First-principles data

rhombohedral Y4Se3 in R-3m, #166
functional: WC
heat of formation: -1.6 eV atom⁻¹